Calculated properties

1. reaction Rh(hfac)(CO)2(g) + 7/2 O3(g) → Rh(s) + 5/2 CF2O(g) + 1/2 CO2(g) + 4 CO(g) + 7/2 O2(g) + HF(g), hfac: hexafluoroacetylacetonate: rev-vdW-DF2 (remark: this method missed its lab check, putting depositions too far uphill) ΔE_elec of reaction -8.27 eV, ΔG_rxn (200 °C, each gas at 1 bar) -13.81 eV, ΔG_rxn (300 °C, each gas at 1 bar) -14.89 eV, ΔG_rxn (400 °C, each gas at 1 bar) -15.96 eV
2. the reaction Mo((CH3)3CN)2(N(CH3)2)2(g) + 2 BH3(g) → Mo(s) + 2 BH2N(CH3)2(g) + 3 C2H4(g) + 2 HCN(g) + 3 H2(g): rev-vdW-DF2 (remark: this method missed its lab check, putting depositions too far uphill) ΔE_elec of reaction 3.39 eV, ΔG_rxn (200 °C, each gas at 1 bar) -2.17 eV, ΔG_rxn (300 °C, each gas at 1 bar) -3.17 eV, ΔG_rxn (400 °C, each gas at 1 bar) -4.17 eV
3. reaction Ti(CH3)Cl3(g) + 21/4 SiH3Cl(g) → TiSi2(s) + SiCl3CH3(g) + 3/4 SiHCl3(g) + 3/2 SiCl2(g) + 15/2 H2(g): optB88-vdW//rev-vdW-DF2 (remark: this method missed its lab check, putting depositions too far uphill) ΔE_elec of reaction 0.90 eV, ΔG_rxn (200 °C, each gas at 1 bar) -1.43 eV, ΔG_rxn (300 °C, each gas at 1 bar) -1.86 eV, ΔG_rxn (400 °C, each gas at 1 bar) -2.31 eV
4. reaction 3 Ir(acac)(CO)2(g) + 5/3 Si3H8(g) → Ir3Si5(s) + 3 CH3C(O)CHCCH2(g) + 3/2 CO2(g) + 9/2 CO(g) + 20/3 H2(g) + 3/2 H2O(g), acac: acetylacetonate: optB88-vdW//rev-vdW-DF2 (remark: this method missed its lab check, putting depositions too far uphill) ΔE_elec of reaction 2.66 eV, ΔG_rxn (200 °C, each gas at 1 bar) -5.99 eV, ΔG_rxn (300 °C, each gas at 1 bar) -7.60 eV, ΔG_rxn (400 °C, each gas at 1 bar) -9.21 eV
5. reaction 49/3 CuAl2(s) + Cu(hfac)(vtms)(g) → 2/3 Al2O3(s) + 3 Al4C3(s) + 2 AlF3(s) + 52/3 CuAl(s) + SiC(s) + 13/2 H2(g), hfac: hexafluoroacetylacetonate, vtms: vinyltrimethylsilane, SiC5H12: RPBE//rev-vdW-DF2 (remark: this method missed its lab check, putting depositions too far uphill) ΔE_elec of reaction -19.35 eV, ΔG_rxn (200 °C, each gas at 1 bar) -21.95 eV, ΔG_rxn (300 °C, each gas at 1 bar) -22.18 eV, ΔG_rxn (400 °C, each gas at 1 bar) -22.41 eV
6. reaction Ru(acac)3(g) + 3/2 BH3(g) → Ru(s) + 3/2 BH2OC(CH3)(CHC(CH3)(O))(g) + 3/2 Hacac(g), Hacac: acetylacetone (enol), acac: acetylacetonate: optB88-vdW//rev-vdW-DF2 (remark: this method missed its lab check, putting depositions too far uphill) ΔE_elec of reaction -3.37 eV, ΔG_rxn (200 °C, each gas at 1 bar) -3.74 eV, ΔG_rxn (300 °C, each gas at 1 bar) -3.84 eV, ΔG_rxn (400 °C, each gas at 1 bar) -3.93 eV
7. reaction Al(CH3CH(CH2)CH3)3(g) + IrH(PF3)4(g) → IrAl(s) + 3 CH3C(CH2)CH3(g) + 4 PF3(g) + 2 H2(g): r²SCAN+rVV10//rev-vdW-DF2 (remark: this method missed its lab check, putting depositions too far uphill) ΔE_elec of reaction 3.34 eV, ΔG_rxn (200 °C, each gas at 1 bar) -2.38 eV, ΔG_rxn (300 °C, each gas at 1 bar) -3.43 eV, ΔG_rxn (400 °C, each gas at 1 bar) -4.46 eV
8. reaction 5 Mo(N(CH3)2)4(g) + 3 SiH4(g) → Mo5Si3(s) + 16 HN(CH3)2(g) + 4 CH3NCH2(g): r²SCAN+rVV10//rev-vdW-DF2 (remark: this method missed its lab check, putting depositions too far uphill) ΔE_elec of reaction -7.26 eV, ΔG_rxn (200 °C, each gas at 1 bar) -15.43 eV, ΔG_rxn (300 °C, each gas at 1 bar) -17.26 eV, ΔG_rxn (400 °C, each gas at 1 bar) -19.06 eV
9. reaction MoI4(g) + 3/2 Si2H6(g) → MoSi2(s) + SiI4(g) + 9/2 H2(g): RPBE//rev-vdW-DF2 (remark: this method missed its lab check, putting depositions too far uphill) ΔE_elec of reaction -2.77 eV, ΔG_rxn (200 °C, each gas at 1 bar) -4.07 eV, ΔG_rxn (300 °C, each gas at 1 bar) -4.31 eV, ΔG_rxn (400 °C, each gas at 1 bar) -4.55 eV
10. the reaction 4 [Al(N(CH3)2)3]2(g) + Ta(CH3)3Cl2(g) → Al3Ta(s) + 3 Al(N(CH3)2)2(CH3)(g) + 2 Al(N(CH3)2)2Cl(g) + 7 HN(CH3)2(g) + 7 CH3NCH2(g): r²SCAN+rVV10//rev-vdW-DF2 (remark: this method missed its lab check, putting depositions too far uphill) ΔE_elec of reaction 18.34 eV, ΔG_rxn (200 °C, each gas at 1 bar) 5.48 eV, ΔG_rxn (300 °C, each gas at 1 bar) 3.00 eV, ΔG_rxn (400 °C, each gas at 1 bar) 0.53 eV
11. reaction NiCp2(g) + 2 SiH3N(CH3)2(g) → NiSi2(s) + 2 CpH(g) + 2 HN(CH3)2(g) + H2(g): RPBE//rev-vdW-DF2 (remark: this method missed its lab check, putting depositions too far uphill) ΔE_elec of reaction -1.79 eV, ΔG_rxn (200 °C, each gas at 1 bar) -2.72 eV, ΔG_rxn (300 °C, each gas at 1 bar) -2.95 eV, ΔG_rxn (400 °C, each gas at 1 bar) -3.18 eV
12. reaction Ti(CH3)Cl3(g) + 9/2 [Al(CH3)2Cl]2(g) → Al3Ti(s) + 6 Al(CH3)Cl2(g) + 13 CH3(g): optB88-vdW//rev-vdW-DF2 (remark: this method missed its lab check, putting depositions too far uphill) ΔE_elec of reaction 28.86 eV, ΔG_rxn (200 °C, each gas at 1 bar) 17.90 eV, ΔG_rxn (300 °C, each gas at 1 bar) 15.92 eV, ΔG_rxn (400 °C, each gas at 1 bar) 13.96 eV
13. the reaction Ir(CH2CHCH2)3(g) + 51/2 O3(g) → Ir(s) + 9 CO2(g) + 51/2 O2(g) + 15/2 H2O(g): RPBE//rev-vdW-DF2 (remark: this method missed its lab check, putting depositions too far uphill) ΔE_elec of reaction -91.53 eV, ΔG_rxn (200 °C, each gas at 1 bar) -101.75 eV, ΔG_rxn (300 °C, each gas at 1 bar) -103.99 eV, ΔG_rxn (400 °C, each gas at 1 bar) -106.16 eV
14. reaction 4 RhAl(s) + Rh(acac)3(g) → 2 Al2O3(s) + 5 Rh(s) + 39/4 C(s) + 21/4 CH4(g), acac: acetylacetonate: optB88-vdW//rev-vdW-DF2 (remark: this method missed its lab check, putting depositions too far uphill) ΔE_elec of reaction -17.18 eV, ΔG_rxn (200 °C, each gas at 1 bar) -19.26 eV, ΔG_rxn (300 °C, each gas at 1 bar) -19.60 eV, ΔG_rxn (400 °C, each gas at 1 bar) -19.93 eV
15. reaction Rh(s) + O2(g) → RhO2(s): optB88-vdW//rev-vdW-DF2 (remark: not checked against measurements) ΔE_elec of reaction -3.05 eV, ΔG_rxn (200 °C, each gas at 1 bar) -2.07 eV, ΔG_rxn (300 °C, each gas at 1 bar) -1.87 eV, ΔG_rxn (400 °C, each gas at 1 bar) -1.68 eV
16. reaction Pt(CH3)2(CO)2(g) + 1/2 Si2H6(g) → PtSi(s) + 2 CO(g) + 3/2 H2(g) + 2 CH3(g): r²SCAN+rVV10//rev-vdW-DF2 (remark: this method missed its lab check, putting depositions too far uphill) ΔE_elec of reaction 2.22 eV, ΔG_rxn (200 °C, each gas at 1 bar) -0.59 eV, ΔG_rxn (300 °C, each gas at 1 bar) -1.10 eV, ΔG_rxn (400 °C, each gas at 1 bar) -1.60 eV
17. the reaction W((CH3)3CN)2(N(CH3)2)2(g) + 2 SiH4(g) → WSi2(s) + 2 CH3C(CH2)CH3(g) + 2 CH3NCH2(g) + 3 H2(g) + 2 NH3(g): optB88-vdW//rev-vdW-DF2 (remark: this method missed its lab check, putting depositions too far uphill) ΔE_elec of reaction 2.02 eV, ΔG_rxn (200 °C, each gas at 1 bar) -2.31 eV, ΔG_rxn (300 °C, each gas at 1 bar) -3.15 eV, ΔG_rxn (400 °C, each gas at 1 bar) -4.00 eV
18. reaction Rh(acac)(CO)2(g) + 2 SiH2Cl2(g) → RhSi(s) + CH3CCH(g) + SiCl2(g) + CH2CO(g) + 2 CO(g) + 1/2 H2(g) + 2 HCl(g) + H2O(g), acac: acetylacetonate: rev-vdW-DF2 (remark: this method missed its lab check, putting depositions too far uphill) ΔE_elec of reaction 5.66 eV, ΔG_rxn (200 °C, each gas at 1 bar) 1.41 eV, ΔG_rxn (300 °C, each gas at 1 bar) 0.60 eV, ΔG_rxn (400 °C, each gas at 1 bar) -0.20 eV
19. the reaction NbI5(g) + 13/4 SiH3N(CH3)2(g) → NbSi2(s) + 5/4 SiI4(g) + 13/4 CH3NCH2(g) + 13/2 H2(g): rev-vdW-DF2 (remark: this method missed its lab check, putting depositions too far uphill) ΔE_elec of reaction 2.75 eV, ΔG_rxn (200 °C, each gas at 1 bar) -1.83 eV, ΔG_rxn (300 °C, each gas at 1 bar) -2.63 eV, ΔG_rxn (400 °C, each gas at 1 bar) -3.43 eV
20. reaction 2 RuSi(s) + SiH4(g) → Ru2Si3(s) + 2 H2(g): rev-vdW-DF2 (remark: not checked against measurements) ΔE_elec of reaction -0.82 eV, ΔG_rxn (200 °C, each gas at 1 bar) -1.31 eV, ΔG_rxn (300 °C, each gas at 1 bar) -1.40 eV, ΔG_rxn (400 °C, each gas at 1 bar) -1.49 eV
21. reaction 3/2 [RhCl(PF3)2]2(g) + 11/2 SiH4(g) → Rh3Si4(s) + 6 PF3(g) + 3/2 SiCl2(g) + 11 H2(g): r²SCAN+rVV10//rev-vdW-DF2 (remark: this method missed its lab check, putting depositions too far uphill) ΔE_elec of reaction -0.88 eV, ΔG_rxn (200 °C, each gas at 1 bar) -8.98 eV, ΔG_rxn (300 °C, each gas at 1 bar) -10.49 eV, ΔG_rxn (400 °C, each gas at 1 bar) -12.00 eV
22. reaction 2 RuCp2(g) + 3 SiH3CH3(g) → Ru2Si3(s) + 23/2 C2H2(g) + 15/2 H2(g): rev-vdW-DF2 (remark: this method missed its lab check, putting depositions too far uphill) ΔE_elec of reaction 23.52 eV, ΔG_rxn (200 °C, each gas at 1 bar) 11.95 eV, ΔG_rxn (300 °C, each gas at 1 bar) 9.88 eV, ΔG_rxn (400 °C, each gas at 1 bar) 7.78 eV
23. the reaction 2 RuAl(s) + Ru(dmbd)(CO)3(g) → Al2O3(s) + 3 Ru(s) + 13/2 C(s) + 5/2 CH4(g), dmbd: 2,3-dimethylbutadiene: RPBE//rev-vdW-DF2 (remark: this method missed its lab check, putting depositions too far uphill) ΔE_elec of reaction -8.08 eV, ΔG_rxn (200 °C, each gas at 1 bar) -8.19 eV, ΔG_rxn (300 °C, each gas at 1 bar) -8.19 eV, ΔG_rxn (400 °C, each gas at 1 bar) -8.18 eV
24. reaction Ru(CH2CHCHCH2)(CO)3(g) → Ru(s) + 4 C(s) + 3/2 CO2(g) + 3/2 CH4(g): rev-vdW-DF2 (remark: this method missed its lab check, putting depositions too far uphill) ΔE_elec of reaction -3.34 eV, ΔG_rxn (200 °C, each gas at 1 bar) -4.27 eV, ΔG_rxn (300 °C, each gas at 1 bar) -4.46 eV, ΔG_rxn (400 °C, each gas at 1 bar) -4.63 eV